Calculated properties

crystal; space group; method; energy width ΔE of the hyperbolic window [eV]; mean imaginary dielectric constant ε₂ due to interband transitions at wavelengths of 800 to 2500 nm
tetragonal Zn2AuSc2; #107; r2SCAN; 0.03; 29
La2Cu5Al5; Pmmm; r2SCAN; 0.00; 23
orthorhombic Cu3PdLa2; #69; r2SCAN; 0.00; 37
NiSn2Te2F2; P-4m2; r2SCAN; 0.98; 4.5
orthorhombic Ni8Ge2As; #71; r2SCAN; 0.00; 48
Ca2Pt3Ga; R-3m; r2SCAN; 0.00; 48
tetragonal Ni2CoV; #123; r2SCAN; 0.00; 52
monoclinic Mo2Nb6Hf; #12; r2SCAN; 0.00; 50